[HSE06] MgZn4S3Te2 (Imm2), on the lattice of CdZn4S3Te2 (remark: without LO-TO splitting): highest Γ-point phonon frequency = 347 cm-1
[PET-MAD-S 1.6 (machine-learned potential)] theta-tantalum(III) nitride, +1.5% biaxial strain in (10-10), no Poisson relaxation (remark: without LO-TO splitting): highest Γ-point phonon frequency = 478 cm-1
[GGA-PBEsol] Ga2CaTe4 (P-42m, tetragonal) (remark: without LO-TO splitting): highest Γ-point phonon frequency = 231 cm-1
[MACE-MPA-0 (machine-learned potential)] Ag4NaBr5 (I4/mmm, tetragonal), -1.6% equibiaxial strain in (001) (remark: without LO-TO splitting): highest Γ-point phonon frequency = 165 cm-1
[SOGGA] MgHg3SeTe3 (R3m), +0.8% biaxial strain in the (0001) plane (remark: without LO-TO splitting): highest Γ-point phonon frequency = 256 cm-1
[LDA] K3HF2 (P-3m1, trigonal) (remark: without LO-TO splitting): highest Γ-point phonon frequency = 797 cm-1
[GGA-PBEsol] Ti2SiSn (I-4m2, tetragonal) (remark: without LO-TO splitting): highest Γ-point phonon frequency = 304 cm-1
[HSE06] TiHf3O8 (C2/m, monoclinic) (remark: without LO-TO splitting): highest Γ-point phonon frequency = 811 cm-1
[HSE06] In2MgGeN4 (I-42m, tetragonal), -1.5% equibiaxial strain in (100) (remark: without LO-TO splitting): highest Γ-point phonon frequency = 724 cm-1
[PET-OMat-S (machine-learned potential)] BaPdZn2Si (I4mm) (remark: without LO-TO splitting): highest Γ-point phonon frequency = 245 cm-1
[HSE06] Os3As2 (P-3m1, trigonal), [0001]–[11-20] shear strain: +4.5% (remark: without LO-TO splitting): highest Γ-point phonon frequency = 296 cm-1
[GGA-PBEsol] Nb2AlC2 (Immm, orthorhombic), fixed ZrNb2C2 cell (remark: without LO-TO splitting): highest Γ-point phonon frequency = 573 cm-1